First-principles data

| formula | case | theory | remark | vertical trap level E_T − E_V(Si) for charge 0 → +1 [eV] | energy gained by relaxing the defect in charge state +1 from the geometry of charge state 0 [eV] | mass-weighted distortion ΔQ (+1/0) [amu^½ Å] |
|---|---|---|---|---|---|---|
| near-interface H interstitial in SiO2/Si(110) | interface 1, 0.2 Å deep in Si, 1 bonded Si neighbours when charged +1, 1 when charged -1 | HSE06 | one site in one model; one charge is only metastable; this method missed its lab check; includes rebonding | 0.12 | 1.28 | 6.0 |